Calculated properties

a-Dy₀.₉Hf₀.₁O₁.₅₅/gallium phosphide by r²SCAN (remark: a learned potential made the glass; this method failed its lab check) => insulator density 8.281 g/cm³, insulator's optical permittivity 3.834
InAs₀.₅P₀.₁₈₇₅Sb₀.₃₁₂₅–Al₀.₃₇₅Ga₀.₆₂₅Sb heterointerface on a (001) GaSb substrate by HSE06 + spin-orbit coupling => electron barrier from the first layer into the second 1.031 eV, hole barrier from the first layer into the second -0.172 eV, calculated first layer's gap 0.199 eV, calculated second layer's gap 1.058 eV
a-NbSmO₄/germanium by dielectric-dependent PBE0 (remark: a learned potential made the glass; this method failed its lab check; 4f levels left out) => calculated insulator gap 5.442 eV
hexagonal Nb₃Te₄(101̄0)/cubic K₂Pt(110) interface by r2SCAN+rVV10 => shortest distance across 2.42 Å, interface dipole 1.49 eV